Task: estimate the r2SCAN result for UTl3KO5 (Cm).
Answer: net moment 0.00 μB/atom

Q: What does r2SCAN+rVV10, against HSE06's band edges give for an interstitial H atom (H_i) in Ca3Sb2 (Pnma)?
A: The defect's donor level, below the conduction-band bottom is 1.34 eV, the interstitial hydrogen's acceptor level above the valence-band top is 0.29 eV and the defect's deepest level, from the nearer band edge is 0.29 eV.

Task: estimate the r2SCAN+rVV10 result for the (110) surface of RhPb2 (I4/mcm).
Answer: surface energy 0.75 J/m2

Task: estimate the DD-r2SCANH with spin-orbit coupling result for RbYSeO3Cl2 (P-1).
Answer: computed band gap 8.00 eV

Task: estimate the r2SCAN result for SnZrAu2(110) surface (Fm-3m).
Answer: surface energy 0.72 J/m2

Q: What does r2SCAN+rVV10 give for Mn2SCl2 (P-3m1)?
A: The volume is 20.3 Å³/atom.

Q: What does PBEsol give for a 0.95-micrometre layer of Ga2AsP containing 1 × 10¹⁵ dopant atoms per cubic centimetre?
A: The energy above the binaries is 8.4 meV per atom.

Q: What does VASP (HSE06 on PBE+U geometries) give for As-doped Al2Ga34N36?
A: The level above the valence edge is 0.6353 eV, the log10 of the hole capture coefficient is -7.19 cm³/s, the DLTS peak temperature is 313 K and the luminescence energy is 2.46 eV.